Simulation summary

crystal	case	theory	remark	log10 of the rate of crossing the barrier in s⁻¹ (from the gas at 1 Torr, per free site, 300 °C)	log10 of the rate of crossing the barrier in s⁻¹ (from the gas at 1 Torr, per free site, 400 °C)
(101) surface of α-cristobalite SiO₂ with 4.9 Q³ silanols per nm²	reaction Al-O-H* + TiCl4 → Al-O-TiCl3* + HCl (next cycle's ligand exchange; following O-H* + AlMe3 → O-AlMe2* + CH4 and then O-AlMe2* + H2O → O-AlMe(OH)* + CH4 and then O-AlMe(OH)* + H2O → O-Al(OH)2* + CH4; the grafted Al is bonded to one O and one OH of the surface), 1.63 nm² cell	transition-state theory on RPBE//r²SCAN+rVV10	r2SCAN+rVV10 missed its lab check on barriers; the starting surface has a lower form	-1.9	-1.5